Task: estimate the DFT (PBEsol) result for CSi₃ (space group P3m1, No. 156) (ε_[0001] = +1.2%, uniaxial) (remark: doubtful).
Answer: E(ε) − E(0) 0.998 meV atom⁻¹